Crystal & Symmetry & Functional & Remark & Result \\
\hline
tetragonal F4MnNa2 & No. 91 & DFT-r2SCAN & the magnetic order is undecided & largest atomic magnetic moment 4.19 μB; μ_0M_s 0.59 T; ferromagnetic stabilization energy relative to the lowest competing magnetic order 0.0 meV per magnetic atom \\
triclinic Cs4FeS5 & No. 2 & r2SCAN+rVV10 & - & largest atomic magnetic moment 3.21 μB; μ_0M_s 0.00 T \\